TM predicts that AsBiPb$_{2}$Rb$_{2}$ (space group P3m1) has a median of the optical transition energies of 2.117 eV.
HSE06 predicts that AgScS2 (space group I-42d) has a median of the optical transition energies of 6.236 eV.
BEEF-vdW predicts that chalcopyrite CuGaS2 (space group I-42d) has a median of the optical transition energies of 4.878 eV.
N12-SX gives Cs$_{3}$Rb$_{3}$Se$_{5}$Te (space group P31m) (superlattice with a 2 + 2 repeat) a median of the optical transition energies of 6.936 eV.
PBEsol predicts that BiCaO$_{4}$Sb (space group C2/m) (superlattice with a 2 + 2 repeat) has a median of the optical transition energies of 6.023 eV.
PBEsol predicts that SSeY (space group Pmmn) (superlattice with a 2 + 2 repeat) has a median of the optical transition energies of 4.552 eV.
HSE06+D3(BJ) predicts that ordered Hf$_{0.5}$Zr$_{0.5}$S$_{0.5}$Se$_{1.5}$ (space group Pm) has a median of the optical transition energies of 4.408 eV.
GW (G0W0 from r²SCAN) predicts that ordered Sn$_{0.5}$Ge$_{0.5}$Se$_{2}$ (space group I$\bar{4}$) (superlattice with a 3 + 3 repeat) has a median of the optical transition energies of 5.822 eV.